Compound & Case & Functional & Mean Z* of Ce [e] & Mean Z* of Hf [e] & Mean Z* of O [e] \\
\hline
m-HfO$_2$ (P21/c) with Ce on 6.25% of cation sites, arranged so the dopants fill neighbouring cation planes in turn, the planes normal to the polar phase's b axis & supercell of Hf$_{30}$Ce$_2$O$_{64}$, σ$_{ij}$ = 0 for all components & r2SCAN+rVV10 & 5.43 & 5.17 & -2.59 \\